First-principles data

When SrCu5 in F-43m is calculated with PET-OMAD-S (machine-learned potential), the min. optical phonon freq. at Γ (imag. as negative) is 70.53 1/cm.
When AlAs4Ga2In in Amm2 is calculated with DD-r2SCANH, the calculated E_g is 1.29 eV.